We ran HSE06-D3(BJ)//r2SCAN+rVV10 on the reaction O-H* + AlMe3 → O-AlMe2* + CH4 (first ligand exchange) on α-cristobalite SiO2(101) with 4.9 single silanols per nm² (1.63 nm² cell) (remark: r2SCAN+rVV10 missed its lab check on barriers) and found that its transition-state energy relative to the adsorbed state is 0.51 eV, its transition-state energy relative to the separated reactants is -0.60 eV and its backward barrier from the adsorbed products is 1.98 eV.
We ran RPBE//r2SCAN+rVV10 on the reaction N-H* + GaMe3 → N-GaMe2* + CH4 (first ligand exchange) on NH<sub>2</sub>- and H-passivated Si(100)-2×1 with one of each per dimer, lined up on opposite sides of the dimer row (lateral cell size 1.18 nm²) (remark: r2SCAN+rVV10 missed its lab check on barriers) and found that its transition-state energy above the adsorbed reactants is 1.10 eV, its transition-state energy relative to the separated reactants is 1.16 eV, its backward activation energy from the adsorbed product complex is 1.90 eV and its effective barrier with desorption included (largest climb from any state to a later one along the reaction path) is 1.16 eV.